Computed values

DFT-r2SCAN gives BeGePAs (I212121) a cell length a of 5.284 Å, a b of 5.298 Å and a c-axis length of 10.63 Å.
DFT-r2SCAN gives In6P3As2Sb (Pm) a cell length a of 6.059 Å, a b of 4.299 Å and a c-axis length of 12.93 Å.